chalcopyrite silver indium sulfide was studied in r2SCAN+rVV10, where its ρ_calc equals 4.91 g/cm3, its energy relative to the most stable decomposition products equals -11 meV/atom and its cohesive energy Ec equals 3.53 eV per atom. In the lab, AgInS2 (I-42d) shows a density of 5 g/cm³ (chalcopyrite, low-temperature form).
Within r²SCAN, Lu7 Pt3 (space group P63mc) is found to have a ρ_calc of 12.10 g/cm3, an energy relative to the most stable decomposition products of 40 meV/atom, a cohesive energy Ec of 5.61 eV per atom and a N(EF) of 1.08 per eV per atom.
Ag1 Se3 Sn2 (space group Immm) was studied in r2SCAN+rVV10, where its ρ_calc equals 6.71 g/cm3, its energy relative to the most stable decomposition products equals 23 meV/atom, its cohesive energy Ec equals 3.41 eV per atom and its N(EF) equals 0.34 per eV per atom.
CdAl4As4S (space group R3m) was studied in r2SCAN+rVV10, where its ρ_calc equals 3.97 g/cm3, its energy relative to the most stable decomposition products equals -11 meV/atom and its cohesive energy Ec equals 3.82 eV per atom.
B2 Ni2 Y1 (space group C2/c) was studied in r²SCAN, where its ρ_calc equals 6.30 g/cm3, its energy relative to the most stable decomposition products equals -39 meV/atom, its cohesive energy Ec equals 5.76 eV per atom and its N(EF) equals 0.44 per eV per atom.
Within r²SCAN, Au4 Sc5 Tl1 (space group P4/mmm) is found to have a ρ_calc of 10.05 g/cm3, an energy relative to the most stable decomposition products of 7 meV/atom, a cohesive energy Ec of 4.32 eV per atom and a N(EF) of 0.66 per eV per atom.
Within r2SCAN+U, Ca8 Fe8 La8 O48 Si1 Sn7 (space group P1) is found to have a ρ_calc of 5.95 g/cm3 and an energy relative to the most stable decomposition products of 48 meV/atom.
CdI2-type tin diselenide was studied in vdW-DF-cx, where its ρ_calc equals 5.96 g/cm3 and its energy relative to the most stable decomposition products equals -24 meV/atom. In the lab, SnSe2 (P-3m1) shows a density of 6.01 g/cm³ (trigonal).